Ga2SbAs (I-42d), (211) surface by r²SCAN+rVV10 → surface energy 0.82 J/m2